Calculated properties

K3AlP2 (P-1), interstitial P, in the growth that favours it most
functional: r2SCAN+rVV10 with HSE06 band edges
remark: further charges may be stable
formation energy with Fermi level at valence band top (charge +1): 0.98 eV
formation energy with Fermi level at valence band top (charge 0): 0.38 eV
formation energy with Fermi level at valence band top (charge -1): 1.17 eV
formation energy with Fermi level at valence band top (charge -2): 3.46 eV
formation energy with Fermi level at valence band top (charge -3): 4.50 eV